DFT results

InAu₂ (#194) | DFT-PBE | a-axis length: 4.833 Å | cell parameter along the c axis: 5.834 Å | crystal density: 14.32 g/cm3 | mean nearest-neighbour distance: 2.833 Å
Mg2Zn3O5 (R3m), at 8 GPa | DFT-PBE | a-axis length: 3.210 Å | cell parameter along the c axis: 39.05 Å | crystal density: 4.642 g/cm3 | mean nearest-neighbour distance: 1.956 Å | shortest Mg–X distance (X in the first shell): 1.947 Å | largest Mg–ligand distance in the first coordination shell: 1.952 Å